Calculated properties

| Compound | Method | Remark | E^f[D^0] with fcc Ag as the Ag reservoir [eV] |
|---|---|---|---|
| an adatom of Ag on free-standing monolayer 2H-MoS2 | rev-vdW-DF2 | not checked against measurements | 2.04 |